Ba3VO5 (I4/mcm), K_Ba (10-fold site), 1 in 12 by r²SCAN+D3(BJ) → total spin moment m_s of the cell 3 μ_B, highest spin moment of any atom 0.729 μ_B
RaBiO2I (C2/c), N_O, 1 in 12 by GGA-PBEsol → total spin moment m_s of the cell 1 μ_B, highest spin moment of any atom 0.515 μ_B
carbon nitride imide (HC2N3), neutral V_H, 48-atom cell by r²SCAN → total spin moment m_s of the cell 1 μ_B, highest spin moment of any atom 0.490 μ_B
Ga5AlNP5 (Pm), neutral V_Ga (site 5 of 5), 24-atom cell by r²SCAN+D3(BJ) (remark: doubtful: the moment doesn't fit the electron count, so bands are partly filled on this k-mesh) → total spin moment m_s of the cell 2.005 μ_B, highest spin moment of any atom 0.410 μ_B